Simulation summary

compound; case; method; remark; energy of mixing from Ga2SeS and Ga2TeS as such sheets [meV/atom]
Ga4TeSeS2; sheet; SevenNet-l3i5 (machine-learned potential); doubtful: the cell and its end members may not have kept one structure; -2.632